| formula | symmetry | functional | remark | barrier to splitting gaseous H2 in RPBE [eV] | transition-state energy for splitting H2 in RPBE [eV] | energy of H2's fragments side by side in RPBE [eV] |
|---|---|---|---|---|---|---|
| AlZr<sub>3</sub>Ge<sub>2</sub>Te<sub>3</sub> (001) | #59 | RPBE | on (001), nearest to Te and Zr | 1.95 | 1.95 | 1.53 |